Q: What does r²SCAN give for ordered Ga0.75Al0.25P0.75As0.25 (Cm, monoclinic)?
A: The calculated energy gap is 1.76 eV.

Task: estimate the PBE0 result for ordered Hf0.75Ti0.25O2 (P-43m, cubic).
Answer: calculated energy gap 5.96 eV